First-principles data

Crystal; Space group; System; Method; Remark; Result
Bi4O4TeS; Cmmm; -; LDA; doubtful: the cell and its end members may not have kept one structure; formation energy referenced to the I4/mmm phases of Bi2O2Te and Bi2O2S 21.98 meV/atom
Ga2Si2S3O3; P1; -; HSE06; -; calculated minimum direct band gap 3.202 eV
4H-Ge; -; -2.4% axial strain along [11-20] at fixed cross-section; Tersoff (force field); -; "strain energy per atom 6.519 meV/atom; tension-positive uniaxial stress -3.884 GPa"
GaAlAs2; P2/m; -; r2SCAN; -; volume 23 Å³ per atom
Sr2AuZn; R3m; -; r²SCAN+SOC; -; enthalpy of formation -0.5 eV per atom
Na2ZrCl6; R-3; -; LDA; doubtful; electron effective mass 2.78 m_e
Cd5S3Se2; I-4m2; -1% uniaxial deformation along [001]; HSE06; -; volume 27 Å³ per atom
Sc2MnAuC; P4/mmm; at a pressure of 4 GPa; HSE03; not the ground state; calculated band gap 0.0 eV